gas-phase dissociation PMe⁺ → P + CH3⁺ / ωB97M-V//ωB97X-D3(BJ) (remark: not checked against measurements) / ΔE of dissociation at 0 K 3.86 eV
amorphous In-Ga-Zn oxide (In:Ga:Zn = 10:1:1), O atom (bonded to 3 In and 1 Ga; 3.49 Å from the defect) at interstitial H (charge -1; as a hydroxyl; nearest metals In at 2.6 Å, Ga at 2.6 Å, Ga at 2.8 Å, In at 2.8 Å and In at 3.1 Å) / HSE06 on r2SCAN geometries (remark: such values missed their lab check; a learned potential made the glass; it may ionize in a larger cell; metals trap two of the electrons, and in HSE06 such forms are almost never as stable as charge +1; includes a lasting rearrangement of the glass) / NQCC C_Q for ¹⁷O 1.90 MHz
Ta2LaLi2O7 (I4/mmm, No. 139), structure optimized with r2SCAN / HSE / mean Fermi velocity vF 7.58 ×10⁵ m/s
[NbOF2(OH)2(H2O)]− in water, distorted octahedral, S = 0 / ωB97M-V/SMD//B3LYP-D4 with no outer waters / HOMO energy -10.596 eV / lowest virtual orbital energy εL (possibly a diffuse state) 0.787 eV / ΔE_solv (continuum model) -312.4 kJ/mol / dipole moment about the center of mass 6.46 D
a-Ta2O5 with a surface OH coverage of 4.7 per nm², reaction O-H* + MoO2(acac)2 → O-MoO(OH)(acac)2* (MoO2(acac)2 = bis(acetylacetonato)dioxomolybdenum), 1.27 nm² of surface per supercell / r2SCAN+rVV10 (remark: one patch of a glass that a learned potential made; the slab has a lower form) / d_H-O (new bond, product state) 1.01 angstrom / d_Mo-O (new bond, product state) 2.10 angstrom
2H-WSe2, Bi incorporated on the W sublattice / G₀W₀@r2SCAN + r2SCAN+rVV10 relaxation energies (remark: spin-orbit coupling matters here, and is left out; a lower state may be missing; not converged with the cell's size; not checked against measurements) / (0/1-) CTL above the VBM 0.56 eV
gaseous SbHF2⁺, doublet, rearranged, cation of: difluorohydridoantimony / ωB97X-D3(BJ) / q_Hirshfeld(Sb) 0.91 e / q_Hirshfeld(H) 0.31 e / lowest Hirshfeld partial charge on any F atom -0.18 e / Hirshfeld charge of the most positive fluorine atom -0.04 e / Hirshfeld spin population on the Sb atom 0.92 / Hirshfeld spin population on the H atom 0.00
BPSG (Si28B6P4O75 model, Si:B:P = 14:3:2), reaction B-O + H2 → B-H + H-O of one molecule with one B-O bond, for one 1.37 Å bond taken as typical, with O (linking 1 B and 1 Si at 138°) displaced from the attacked B (3-fold coordinated by O) / PBE0-D3(BJ) on r2SCAN+rVV10 geometries (remark: barely checked against measurements; the glass is a bond-switching model; probably about 0.2 eV too low, to judge by coupled cluster on molecules) / energy of the activated complex relative to the free gas and the bare glass 2.12 eV / activation energy relative to the molecule's lowest-energy state next to the bond 2.23 eV